Q: What does DFT (r2SCAN) give for Hf3TiBi2As2 (P-3m1) (P-3m1 ordered phase, 50% dissimilar pairs)?
A: The mean atomic volume is 21.8 A^3/atom.

Task: estimate the PET-OMat-S (machine-learned potential) result for W2Pd3Pt3 (C222).
Answer: mean atomic volume 15.3 A^3/atom

Task: estimate the r2SCAN+rVV10+SOC result for C18H14O2Se2 (P-1) (+1.5% biaxial strain in the (010) plane, other dimensions held) (remark: doubtful).
Answer: CBM effective mass 1.23 m_0

Task: estimate the DFT (PBEsol) result for Mo3PtNi2 (Cmmm).
Answer: N(E) within ~0.2 eV of E_F 0.950 states/eV per atom

Task: estimate the DFT (r2SCAN) result for SnGe (C2/m) (-1.6% (001) biaxial strain).
Answer: mean atomic volume 28.1 A^3/atom

Q: What does DFT (PBEsol) give for Cs3NaTe4 (Immm) (+1.6% uniaxial strain along [001])?
A: The mean atomic volume is 47.2 A^3/atom.

Q: What does DFT (PBEsol) give for Li3CuI4 (Amm2)?
A: The mean atomic volume is 30.0 A^3/atom.

Task: estimate the BEEF-vdW result for HfCdMg2 (P4/mmm) (in the unit cell of TiCdMg2).
Answer: bulk elastic modulus 81 GPa

Q: What does hybrid DFT (HSE06) give for MnTiF6 (P-1)?
A: The net spin moment is 0.00 μ_B/atom.

Q: What does DFT (PBEsol) give for Zn5Sc3 (Cmmm)?
A: The lowest optical phonon frequency at Γ (imaginary shown as negative) is 25.09 cm⁻¹.

Task: estimate the hybrid DFT (HSE06) result for KBaTeF (P4/nmm).
Answer: calculated E_gap 2.96 eV

Task: estimate the DFT (PBEsol) result for RuPt6Ag3 (P3m1).
Answer: N(E) within ~0.2 eV of E_F 0.975 states/eV per atom

Task: estimate the DFT (PBEsol) result for Tl4CdHgS4 (P2/m) (in the unit cell of Tl4CdHgSe4).
Answer: mean distance to the closest neighbouring atom 2.602 Å and average distance from the S site to its first coordination shell 2.344 Å

Task: estimate the DFT (LDA) result for Mn2RhAuSb2 (P-4m2).
Answer: calculated E_gap 0.00 eV

Task: estimate the hybrid DFT (HSE06) result for In3Ga2P4As (I-4m2).
Answer: enthalpy of formation -0.37 eV per atom

Q: What does vdW-DF-C09 give for Ti3Se5 (C2/c)?
A: The N(E) within ~0.4 eV of E_F is 0.703 states/eV per atom.

Q: What does DFT (PBEsol) give for Ba3BiO (Pm-3m) (+1% (111) biaxial strain)?
A: The mean atomic volume is 31.3 A^3/atom.

Q: What does SevenNet-l3i5 (machine-learned potential) give for UWN4 (P4/mmm) (+1% (001) biaxial strain)?
A: The total energy per atom referenced to zero strain is 3.557 meV/atom and the mean in-plane stress σ_∥ (positive = tensile) is 5.232 GPa.

Task: estimate the DFT (PBEsol) result for Ni9ZnIn2 (P4/mmm).
Answer: mean atomic volume 12.0 A^3/atom

Q: What does PET-OMAD-S (machine-learned potential) give for In5AlP5Bi (P3m1)?
A: The mean atomic volume is 26.2 A^3/atom.

Q: What does DFT (PBEsol) give for La4AlSiNO8 (P21/c)?
A: The Debye characteristic temperature from elastic data is 422.2 K.

Q: What does SCAN+rVV10 give for Ti2Fe (I4/mmm) (remark: doubtful: it includes the strain energy of another functional's geometry)?
A: The enthalpy of formation is -0.21 eV per atom.

Q: What does r2SCAN+SOC give for NbCu2 (Fd-3m) (remark: doubtful: the run may have ended in a false, metastable or unconverged electronic or spin state)?
A: The net spin moment is 0.00 μ_B/atom.

Q: What does DFT (PBEsol) give for Pt8Li (I4/mmm)?
A: The enthalpy of formation is -0.17 eV per atom.